Computed values

formula, system, functional, remark, result
gaseous MoS3, name: molybdenum trisulfide, ωB97M-V//ωB97X-D3(BJ), "not checked against measurements; unsure, as CCSD(T) disagrees; the double hybrid and the other functionals disagree; spin-contaminated", adiabatic ionization energy (the cation is rearranged) 8.31 eV
gaseous LaI2, name: lanthanum diiodide, PBE0-D3(BJ)//ωB97X-D3(BJ), not checked against measurements, adiabatic ionization energy 5.91 eV; adiabatic electron affinity 1.44 eV
gaseous V(O)Me, name: methyloxovanadium, CCSD(T)//ωB97X-D3(BJ), not checked against measurements, adiabatic ionization energy 7.63 eV; vertical electron affinity 1.10 eV; adiabatic electron affinity 1.22 eV; anion vertical detachment energy 1.28 eV
gaseous tBuCHO, "name: 2,2-dimethylpropanal", r²SCAN-D4//ωB97X-D3(BJ), -, adiabatic ionization energy 9.01 eV
gaseous AlMe2I, name: iododimethylaluminium, r²SCAN-D4//ωB97X-D3(BJ), -, adiabatic ionization energy 8.92 eV
gaseous RuI2(CO), name: carbonyldiiodoruthenium, r²SCAN-D4//ωB97X-D3(BJ), not checked against measurements; a ground state's spin is unsure, adiabatic ionization energy 8.48 eV
gaseous ZnEt(iPr), name: ethyl(isopropyl)zinc, PBE0-D3(BJ)//ωB97X-D3(BJ), not checked against measurements, adiabatic ionization energy 7.62 eV
gaseous CoCl2(PH3), name: dichloro(phosphine)cobalt, PBE0-D3(BJ)//ωB97X-D3(BJ), not checked against measurements; a ground state's spin is unsure, adiabatic ionization energy 9.00 eV